Computed values

- TaW5Mo4 [P4/mmm]: PBEsol (remark: without LO-TO splitting) highest zone-center phonon 269 cm⁻¹
- SnAuPd$_2$ [No. 123], neutral palladium antisite on the gold site, 32-atom simulation cell, with respect to the elemental phases: MACE-MPA-0 (machine-learned potential) formation energy -0.6 eV